Calculated properties

[r2SCAN with semicore states] low-density a-InGaZnO₄ (ρ = 5.53 g/cm³), O atom (bonded to 2 In, 1 Ga and 1 Zn at 1.86 to 2.23 Å), defect-free, quenched sample 6 (remark: such values missed their lab check; a learned potential made the glass): C_Q (e²qQ/h) of ¹⁷O = -2.07 MHz
[ωB97M-V//ωB97X-D3(BJ)] gas-phase ion-pair formation e⁻ + TaCl2(OMe) → TaCl(OMe)⁺ + Cl⁻ + e⁻ (remark: not checked against measurements; spin-contaminated): thermochemical threshold at 0 K = 8.43 eV
[r2SCAN + Boltzmann transport with a constant mean free path] Sc₃PbC (Pm3̄m), r2SCAN structure (remark: this method missed its lab check): ordinary low-field Hall coefficient RH at 295 K (negative for electrons) = -4.27 ×10⁻¹⁰ m³/C
[ωB97M-V//ωB97X-D3(BJ)] fragmentation of gaseous CoH(CO)₄⁺ to Co(CO)₄⁺ and a neutral H atom (remark: not checked against measurements; far from the other functionals; the double hybrid and the other functionals disagree; a ground state's spin is unsure): dissociation energy at 0 K = 1.85 eV
[transition-state theory on rev-vdW-DF2//r2SCAN+rVV10] adsorbate-free Cu(111), reaction HfCl4 → HfCl3* + Cl* (dissociative adsorption), 0.88 nm² cell (remark: r2SCAN+rVV10 missed its lab check on barriers): log10 of the rate constant in s⁻¹ from the adsorbed state at 100 °C = 11.8, log10 of the rate constant in s⁻¹ from the adsorbed state at 200 °C = 12.1
[HSE06 ΔSCF on r2SCAN+rVV10 geometries] α-cristobalite SiO2(101) with 2.4 OSiMe3 and 2.4 OH per nm², O atom (in N2O; bonded to N, and to Si of the surface) of reacted N2O (turned into CH3N2O (with CH3 from the slab, on Si)), coverage 0.61 per nm² (remark: not checked against measurements; one of several forms of this termination; other products may be lower): O 1s XPS chemical shift referenced to the O atom bonded to N in the free N₂O molecule = -4.26 eV
[PBEsol (partly with r2SCAN force constants) + T-matrix and Boltzmann transport] 3C-SiC (F-43m), Fe on C's site, neutral, Fe relaxed off the site, like an interstitial beside a vacancy, 1e20 defects/cm³, 300 K, relaxation-time approximation (remark: the same calculation in r2SCAN missed its lab check; may not be converged in the phonon mesh; from a small supercell, whose images affect the defect strongly; rough, as a distortion around the defect is nearly unstable): vibrational frequency below which modes carry 50% of the phonon heat flux = 3.8 THz, phonon mean free path at 50% cumulative thermal conductivity = 330 nm
[HSE06 on r2SCAN geometries] indium gallium oxide (amorphous, 1 In per 2 Ga), O atom (bonded to 1 In and 2 Ga; 3.56 Å from the defect) at interstitial H (charge -1; as a hydroxyl; nearest metals In at 2.4 Å, In at 2.7 Å, In at 2.7 Å, In at 2.8 Å and In at 3.0 Å) (remark: such values missed their lab check; a learned potential made the glass; it may ionize in a larger cell; metals trap two of the electrons, and in HSE06 such forms are almost never as stable as charge +1; includes a lasting rearrangement of the glass): C_Q (e²qQ/h) of ¹⁷O = 5.59 MHz
[B2GP-PLYP-D3(BJ)//ωB97X-D3(BJ)] gas-phase dissociation GeCpCl3 → GeCpCl2 + Cl (remark: not checked against measurements): bond dissociation energy at 0 K = 3.94 eV
[rev-vdW-DF2 with HSE06 band edges] monoclinic HfO₂ (P2₁/c), substitutional barium impurity at the hafnium site, with the pure elements as reservoirs (remark: not converged with the cell's size; not checked against measurements): midgap formation energy = 6.16 eV, equilibrium charge state for a mid-gap Fermi level = -2 e
[ωB97M-V//ωB97X-D3(BJ)] gaseous Mo(iPr)F5, name: pentafluoro(isopropyl)molybdenum (remark: not checked against measurements; DFT may falsely share the charge between the ion's pieces): adiabatic ionisation energy (cation relaxes to weakly associated fragments) = 7.71 eV
[optB88-vdW//rev-vdW-DF2] dissociation of adsorbed CO₂ into CO* and O* on Si-terminated Mo₃Si(110) (remark: not checked against measurements): reaction energy at infinite separation of the adsorbed species = -1.21 eV